Simulation summary

## amorphous In-Ga-O with In:Ga = 3:1, H atom (of a hydroxyl; nearest O at 0.991 and 1.74 Å; its O has In at 2.14 Å (which has 6 O), In at 2.16 Å (5 O)) at interstitial H (charge -1; as a hydroxyl; nearest metals Ga at 2.4 Å, In at 2.4 Å, In at 2.5 Å, In at 2.7 Å and In at 3.5 Å)
HSE06 on r2SCAN geometries results
remark: such values missed their lab check, which had only other elements; a learned potential made the glass; metals trap two of the electrons, and in HSE06 such forms are almost never as stable as charge +1; includes a lasting rearrangement of the glass
quadrupole coupling C_Q of ²H: 0.216 MHz
field-gradient asymmetry η: 0.09